PBEsol predicts that rhombohedral MgCdZn3S5 (space group R3m, no. 160) ((0001) plane strained biaxially by +1%) has a static k value of 9.
PBEsol gives monoclinic BeCdZn2Se4 (space group Cm, no. 8) a static k value of 10.
PBEsol predicts that tetragonal HfTiGe2O8 (space group I-4, no. 82) (P = 8 GPa) has a static k value of 25.
PBEsol predicts that monoclinic RbLiZnO2 (space group C2/m, no. 12) has a static k value of 11.
PBEsol gives cubic CaSiO3 perovskite a static k value of 22. Experiment gives CaSiO3 (wollastonite, P-1) a static permittivity of 6.6.
r2SCAN gives monoclinic BaAuO2 (space group C2/m, no. 12) a static k value of 15.
PBEsol predicts that monoclinic Ra2LuBiO6 (space group C2/m, no. 12) (constrained to the Ra2LaBiO6 lattice) (remark: doubtful) has a static k value of 52.
r2SCAN gives tetragonal β-Bi2O3 a static k value of 34. Measurements on Bi2O3 (P21/c) find a static permittivity of 40.
r2SCAN gives cubic LiTaIrAl (space group F-43m, no. 216) (+4.5% equibiaxial strain in (001), other strain components zero) a static k value of 37.
PBEsol predicts that orthorhombic BaScAgS2Se (space group Cmcm, no. 63) (P = 1 GPa) (remark: doubtful) has a static k value of 25.
PBEsol predicts that monoclinic Ba2AgAuO4 (space group C2/m, no. 12) (remark: doubtful) has a static k value of 19.
r2SCAN+D3(BJ) predicts that orthorhombic RbBa2TaO5 (space group Immm, no. 71) ((010) plane strained biaxially by -1.6%) has a static k value of 21.
r2SCAN predicts that cubic YAlF6 (space group Fm-3m, no. 225) (constrained to the YGaF6 lattice) has a static k value of 6.
r2SCAN predicts that rhombohedral GaAl3BP5 (space group R3m, no. 160) (remark: doubtful) has a static k value of 10.
PBEsol predicts that tetragonal HgCdC4N4S4 (space group I-4, no. 82) (constrained to the HgZnC4N4S4 lattice) has a static k value of 6.
PBEsol gives PbZn3S4 (space group P-43m) a static k value of 11.